According to HSE06, the (101) surface of MgRu2Al3 in P4/mmm (11.7 Å film) (remark: doubtful: it includes the strain energy of another functional's geometry) has a surface energy of 2.28 J/m^2. At the HSE06 level, the (1 1 0) surface of Ta-Nb-Mn compound Ta3Nb4Mn in P4/mmm, no. 123 (9.1 Å film) (remark: doubtful: it includes the strain energy of another functional's geometry) shows a surface energy of 2.49 J/m^2. At the vdW-DF level, the (110) surface of Ti2Mo2Rh in I4/mmm (8.8 Å film) (remark: doubtful: it includes the strain energy of another functional's geometry) shows a surface energy of 2.31 J/m^2. According to SG4, the (1 1 0) surface of lanthanum ruthenium aluminum oxide (LaRu2AlO6) in Pmn21, no. 31 (8.9 Å film) (remark: doubtful: it includes the strain energy of another functional's geometry) has a surface energy of 1.18 J/m^2. According to BLYP, the (001) surface of lacunar spinel V4GeSe8 in F-43m (15.1 Å film) (remark: doubtful: it includes the strain energy of another functional's geometry) has a surface energy of -0.08 J/m^2. At the PBEsol level, the (100) surface of BaNiRuGe2 in I-4m2 (6.1 Å film) shows a surface energy of 1.29 J/m^2. According to HSE06, the (1 0 0) surface of RaAgPoF in P4/nmm, no. 129 (4.7 Å film) has a surface energy of 0.32 J/m^2. At the HSE06 level, the (10-10) surface of Fe-Co-Ni compound FeCoNi2 in P-3m1, no. 164 (8.5 Å film) (remark: doubtful: it includes the strain energy of another functional's geometry) shows a surface energy of 1.42 J/m^2. According to LDA, the (0 1 0) surface of MgZn4Se4Te in Imm2, no. 44 (8.2 Å film) (remark: doubtful: it includes the strain energy of another functional's geometry) has a surface energy of 0.55 J/m^2. At the r²SCAN level, the (1 0 1) surface of Hf-Ir-Co compound Hf2IrCo2 in P4/mbm, no. 127 (9.1 Å film) shows a surface energy of 2.28 J/m^2. According to HSE06, the (1 1 0) surface of Ta-Ru compound Ta5Ru3 in P4/mmm, no. 123 (9.0 Å film) (remark: doubtful: it includes the strain energy of another functional's geometry) has a surface energy of 2.56 J/m^2. According to r²SCAN, the (110) surface of Fe5PtPd3Ni in P4mm (5.6 Å film) has a surface energy of 2.03 J/m^2. At the LDA level, the (0 0 1) surface of calcium vanadium oxide (CaV2O6) in C2/c, no. 15 (11.1 Å film) (remark: doubtful: it includes the strain energy of another functional's geometry) shows a surface energy of 0.71 J/m^2. At the EAM (force field) level, the (11-20) surface of Co-Ni-Cu compound CoNiCu2 in P-6m2, no. 187 (4.9 Å film) shows a surface energy of 1.90 J/m^2. At the HSE06 level, the (0 1 0) surface of Ag-In compound Ag2In in Pnma, no. 62 (8.4 Å film) (remark: doubtful: it includes the strain energy of another functional's geometry) shows a surface energy of 0.76 J/m^2. According to r²SCAN, the (0 0 1) surface of calcium tin telluride (CaSn2Te3) in Immm, no. 71 (13.4 Å film) has a surface energy of 0.40 J/m^2. At the HSE06 level, the (10-10) surface of silver fluoride (AgF) in P63/mmc, no. 194 (7.9 Å film) (remark: doubtful: it includes the strain energy of another functional's geometry) shows a surface energy of 0.28 J/m^2. According to MS0, the (11-20) surface of Mg4Ir2GeSi in P-6m2, no. 187 (10.5 Å film) (remark: doubtful: it includes the strain energy of another functional's geometry) has a surface energy of 1.46 J/m^2. At the r2SCAN+SOC level, the (10-11) surface of Au-Ag-Zn compound Au8AgZn6 in R-3, no. 148 (11.9 Å film) (remark: doubtful: it includes the strain energy of another functional's geometry) shows a surface energy of 0.68 J/m^2. According to PET-MAD-S 1.6 (machine-learned potential), the (11-20) surface of Ir3Pt in R-3m (4.1 Å film) has a surface energy of 2.69 J/m^2. According to optB88-vdW, the (010) surface of Ca4AuSnN2 in Amm2 (8.7 Å film) (remark: doubtful: it includes the strain energy of another functional's geometry) has a surface energy of 1.20 J/m^2. At the PBEsol level, the (0 1 0) surface of iron silicide (Fe5Si) in Cmmm, no. 65 (17.7 Å film) shows a surface energy of 3.13 J/m^2. According to r²SCAN, the (11-20) surface of Fe4PtNi3 in R3m (5.1 Å film) has a surface energy of 2.18 J/m^2. At the SOGGA level, the (110) surface of NbW2Mo in Fm-3m (6.7 Å film) (remark: doubtful: it includes the strain energy of another functional's geometry) shows a surface energy of 3.54 J/m^2. According to r2SCAN+D3(BJ), the (1 1 0) surface of ordered GaP0.5Sb0.5 in I-42d, no. 122 (12.3 Å film) has a surface energy of 0.85 J/m^2. At the rev-vdW-DF2 level, the (0 1 0) surface of PtGeTe in Pca21, no. 29 (12.6 Å film) shows a surface energy of 0.74 J/m^2. According to MACE-MPA-0+D3(BJ) (machine-learned potential), the (1 1 0) surface of MgSO4 in I41/amd, no. 141 (4.7 Å film) has a surface energy of 0.69 J/m^2. At the PET-OMat-S (machine-learned potential) level, the (0 0 1) surface of Ru-Al compound RuAl12 in Im-3, no. 204 (7.5 Å film) shows a surface energy of 1.01 J/m^2. At the PBEsol level, the (1 1 0) surface of Hf-Pd compound Hf4Pd in I4/mmm, no. 139 (4.5 Å film) shows a surface energy of 1.74 J/m^2. At the HSE06 level, the (1 0 0) surface of Sr2NiO3Cl in P4/nmm, no. 129 (3.8 Å film) (remark: doubtful: it includes the strain energy of another functional's geometry) shows a surface energy of 0.65 J/m^2. At the r²SCAN level, the (0 0 1) surface of barite (BaSO4) (3.6 Å film) shows a surface energy of 0.42 J/m^2. At the PET-OMat-S (machine-learned potential) level, the (0 1 0) surface of Pd-Au-Sn compound Pd2Au3Sn2 in C2/m, no. 12 (5.2 Å film) shows a surface energy of 0.85 J/m^2.